Computed values

With optB88-vdW, we obtain for AlCu3Ti [No. 63] (remark: doubtful: it includes the strain energy of another functional's geometry) an energy of formation of -0.23 eV per atom. With RPA@r2SCAN, we obtain for HfZrSi2O8 [P-42m] an energy of formation of -2.80 eV per atom. Calculations on Hg5MgSe6 [No. 146] with DFT (PBEsol) yield an energy of formation of -0.35 eV per atom. With DFT (LDA), we obtain for Ga4PdCo2Ir [No. 166] (remark: doubtful: it includes the strain energy of another functional's geometry) an energy of formation of -0.37 eV per atom. With hybrid DFT (HSE06), we obtain for Bi2Zr3Sb [No. 63] an energy of formation of -0.65 eV per atom. Calculations on Ga2Si2Se7 [No. 12] with SevenNet-0 (machine-learned potential) yield an energy of formation of -0.28 eV per atom. Calculations on CrCa3N3 [No. 63] with PET-OMat-S (machine-learned potential) yield an energy of formation of -0.98 eV per atom. With r2SCAN-L, we obtain for VMo3B4 [P-1] (remark: doubtful: it includes the strain energy of another functional's geometry) an energy of formation of -0.54 eV per atom.